[r²SCAN] PtAl8 (space group I4/mmm): unscreened plasma energy of free electrons = 7.87 eV, least unscreened plasma energy over polarisations = 7.19 eV, lowest plasmon = 16.90 eV, plasmonic quality −ε1/ε2 at 633 nm = 1.1, sunlight absorbed by an opaque piece = 19 %, daylight through a 10 nm film = 12 %
[r²SCAN] TiTaPd4 (space group P4/mmm, tetragonal): unscreened plasma energy of free electrons = 4.06 eV, least unscreened plasma energy over polarisations = 3.36 eV, lowest plasmon = 11.24 eV, sunlight absorbed by an opaque piece = 50 %, daylight through a 10 nm film = 19 %, width of hyperbolic range = 0.00 eV
[r²SCAN] Sc2ZrRh5B2 (space group P4/mbm, tetragonal): unscreened plasma energy of free electrons = 3.61 eV, least unscreened plasma energy over polarisations = 1.49 eV, lowest plasmon = 13.92 eV, sunlight absorbed by an opaque piece = 46 %, daylight through a 10 nm film = 28 %, width of hyperbolic range = 0.00 eV
[r²SCAN] Sc3Ni2RuGa3 (space group P-62m, hexagonal): unscreened plasma energy of free electrons = 3.38 eV, least unscreened plasma energy over polarisations = 2.59 eV, lowest plasmon = 14.63 eV, sunlight absorbed by an opaque piece = 46 %, daylight through a 10 nm film = 26 %, width of hyperbolic range = 0.00 eV
[r²SCAN] ScIrGe (space group Pnma, orthorhombic): unscreened plasma energy of free electrons = 1.81 eV, least unscreened plasma energy over polarisations = 1.45 eV, lowest plasmon = 19.67 eV, sunlight absorbed by an opaque piece = 52 %, daylight through a 10 nm film = 25 %, width of hyperbolic range = 0.00 eV
[r²SCAN] Ba2RhC2 (space group P-3m1, trigonal): unscreened plasma energy of free electrons = 3.18 eV, least unscreened plasma energy over polarisations = 2.24 eV, lowest plasmon = 1.15 eV, width of clear window above plasmon = 0.00 eV, sunlight absorbed by an opaque piece = 64 %, daylight through a 10 nm film = 42 %
[r²SCAN] CaNiRh2C (space group P4/mmm, tetragonal): unscreened plasma energy of free electrons = 2.75 eV, least unscreened plasma energy over polarisations = 2.27 eV, lowest plasmon = 12.51 eV, plasmonic quality −ε1/ε2 at 633 nm = 0.26, sunlight absorbed by an opaque piece = 42 %, daylight through a 10 nm film = 25 %
[r²SCAN] ScMgSn4 (space group I4/mcm): unscreened plasma energy of free electrons = 4.66 eV, least unscreened plasma energy over polarisations = 3.55 eV, lowest plasmon = 13.62 eV, plasmonic quality −ε1/ε2 at 633 nm = 0.29, sunlight absorbed by an opaque piece = 33 %, daylight through a 10 nm film = 22 %
[r²SCAN] Rh4Pd5Si4 (space group I4/m, tetragonal): unscreened plasma energy of free electrons = 3.37 eV, least unscreened plasma energy over polarisations = 3.18 eV, lowest plasmon = 18.84 eV, plasmonic quality −ε1/ε2 at 633 nm = 0.13, sunlight absorbed by an opaque piece = 40 %, daylight through a 10 nm film = 26 %
[r²SCAN] ZnIn2Sn (space group P4/mmm, tetragonal): unscreened plasma energy of free electrons = 10.30 eV, least unscreened plasma energy over polarisations = 9.27 eV, lowest plasmon = 11.70 eV, plasmonic quality −ε1/ε2 at 633 nm = 2.7, sunlight absorbed by an opaque piece = 9 %, daylight through a 10 nm film = 12 %
[r²SCAN] MoNi4Cu2 (space group Cmmm, orthorhombic): unscreened plasma energy of free electrons = 4.94 eV, least unscreened plasma energy over polarisations = 3.44 eV, lowest plasmon = 13.26 eV, plasmonic quality −ε1/ε2 at 633 nm = 0.23, sunlight absorbed by an opaque piece = 31 %, daylight through a 10 nm film = 14 %
[r²SCAN] Hf2NbVGe2 (space group Immm, orthorhombic): unscreened plasma energy of free electrons = 4.08 eV, least unscreened plasma energy over polarisations = 3.45 eV, lowest plasmon = 19.44 eV, plasmonic quality −ε1/ε2 at 633 nm = 0.03, sunlight absorbed by an opaque piece = 43 %, daylight through a 10 nm film = 22 %
[r²SCAN] Na4MgIn3 (space group P-4m2): unscreened plasma energy of free electrons = 3.92 eV, least unscreened plasma energy over polarisations = 3.79 eV, lowest plasmon = 10.11 eV, plasmonic quality −ε1/ε2 at 633 nm = 0.36, sunlight absorbed by an opaque piece = 38 %, daylight through a 10 nm film = 16 %
[r²SCAN] Ba3In2GeSi (space group Imm2, orthorhombic): unscreened plasma energy of free electrons = 2.06 eV, least unscreened plasma energy over polarisations = 0.66 eV, lowest plasmon = 10.19 eV, interband onset = 0.33 eV, sunlight absorbed by an opaque piece = 58 %, daylight through a 10 nm film = 29 %
[r²SCAN+rVV10] Hg4I (space group C2/m, monoclinic): unscreened plasma energy of free electrons = 3.37 eV, least unscreened plasma energy over polarisations = 2.53 eV, lowest plasmon = 7.25 eV, sunlight absorbed by an opaque piece = 56 %, daylight through a 10 nm film = 31 %, width of hyperbolic range = 0.00 eV
[r²SCAN] Sc4IrZn3 (space group P4/mmm, tetragonal): unscreened plasma energy of free electrons = 4.52 eV, least unscreened plasma energy over polarisations = 4.22 eV, lowest plasmon = 13.25 eV, plasmonic quality −ε1/ε2 at 633 nm = 0.11, sunlight absorbed by an opaque piece = 47 %, daylight through a 10 nm film = 32 %
[r²SCAN] CaAuZn (space group Pnma, orthorhombic): unscreened plasma energy of free electrons = 4.99 eV, least unscreened plasma energy over polarisations = 4.40 eV, lowest plasmon = 8.53 eV, plasmonic quality −ε1/ε2 at 633 nm = 0.22, sunlight absorbed by an opaque piece = 32 %, daylight through a 10 nm film = 27 %
[r²SCAN] BaAg6Ge2 (space group P4/mmm): unscreened plasma energy of free electrons = 5.04 eV, least unscreened plasma energy over polarisations = 4.90 eV, plasmonic quality −ε1/ε2 at 633 nm = 0.23, sunlight absorbed by an opaque piece = 37 %, daylight through a 10 nm film = 28 %, width of hyperbolic range = 0.00 eV
[r²SCAN] BaAgIn2 (space group R3m, rhombohedral): unscreened plasma energy of free electrons = 4.29 eV, least unscreened plasma energy over polarisations = 3.16 eV, lowest plasmon = 9.28 eV, plasmonic quality −ε1/ε2 at 633 nm = 0.27, sunlight absorbed by an opaque piece = 46 %, daylight through a 10 nm film = 38 %
[r²SCAN] Y2Rh5SiB2 (space group P4/mbm, tetragonal): unscreened plasma energy of free electrons = 3.22 eV, least unscreened plasma energy over polarisations = 1.43 eV, lowest plasmon = 13.30 eV, sunlight absorbed by an opaque piece = 48 %, daylight through a 10 nm film = 26 %, width of hyperbolic range = 0.00 eV
[r²SCAN] La3Cu2In (space group P4/mmm, tetragonal): unscreened plasma energy of free electrons = 4.14 eV, lowest plasmon = 11.26 eV, plasmonic quality −ε1/ε2 at 633 nm = 0.04, sunlight absorbed by an opaque piece = 40 %, daylight through a 10 nm film = 24 %, width of hyperbolic range = 0.00 eV
[r²SCAN] Ag2Ga3 (space group P-3m1, trigonal): unscreened plasma energy of free electrons = 7.99 eV, least unscreened plasma energy over polarisations = 7.78 eV, lowest plasmon = 12.86 eV, plasmonic quality −ε1/ε2 at 633 nm = 1.0, sunlight absorbed by an opaque piece = 19 %, daylight through a 10 nm film = 19 %
[r²SCAN] CaYRh2In4 (space group Amm2, orthorhombic): unscreened plasma energy of free electrons = 4.27 eV, least unscreened plasma energy over polarisations = 3.82 eV, lowest plasmon = 12.29 eV, plasmonic quality −ε1/ε2 at 633 nm = 0.09, sunlight absorbed by an opaque piece = 41 %, daylight through a 10 nm film = 31 %
[r²SCAN] La5Ni2Au5 (space group C2/m, monoclinic): unscreened plasma energy of free electrons = 3.06 eV, least unscreened plasma energy over polarisations = 2.44 eV, lowest plasmon = 11.55 eV, plasmonic quality −ε1/ε2 at 633 nm = 0.35, sunlight absorbed by an opaque piece = 39 %, daylight through a 10 nm film = 30 %